| compound | case | theory | remark | result |
|---|---|---|---|---|
| amorphous HfO2 with 6.7 OH per nm², then modified (OH replaced by Br: 0.8 per nm²) | recoil ejection of HfBr from the surface, kick along the outward normal to the group HfBr as a whole, which has 6 Hf-O bonds to the surface and whose Hf lies 2.37 Å below the highest atom, 1.19 nm² cell at 0 K, one trajectory after a recoil of 15.79 eV, the departing fragment being the kicked atoms with any ligands that hung on them, less any that have broken away | r2SCAN molecular dynamics | may be off, as the trajectory didn't conserve energy well; a learned potential made the glass | force opposing the fragment's departure at 150.11 fs 1.65 eV/Å; force opposing the fragment's departure at 184.43 fs -2.01 eV/Å; force opposing the fragment's departure at 214.43 fs -0.24 eV/Å; force opposing the fragment's departure at 243.85 fs 0.35 eV/Å; force opposing the fragment's departure at 274.93 fs 3.12 eV/Å |
| (110) surface of aluminum, initially bare, with 13.3 chlorine atoms added per square nanometer | recoil ejection of AlCl from the surface, kick along the outward normal to the group fragment of 1 Al and 1 Cl as a whole with ligands that it shared with its neighbours, which has 6 Al-Al and 1 Cl-Al bonds to the surface and whose Al lies 5.69 Å below the highest atom, 0.90 nm² cell at 0 K, one trajectory after a recoil of 6.039 eV, the departing fragment being the kicked atoms with any ligands that hung on them, less any that have broken away | r2SCAN molecular dynamics | may be off, as the trajectory didn't conserve energy well | force opposing the fragment's departure at 1067.74 fs 0.06 eV/Å; force opposing the fragment's departure at 1098.91 fs 0.29 eV/Å; force opposing the fragment's departure at 1145.66 fs 0.65 eV/Å |